Computed values

WC predicts that Mg2ScSn [P4/mmm, no. 123] ((001) biaxial strain, ε∥ = +2.4%, ε⊥ = 0) has an electronic DOS in a window of about ±0.2 eV centered on the Fermi energy of 0.399 states/eV per atom, a mean magnitude of the group velocity on the Fermi surface of 6.170 10⁵ m/s, a strain energy Es of 11.78 meV atom⁻¹ and a mean in-plane stress (negative in compression) of 3.450 GPa.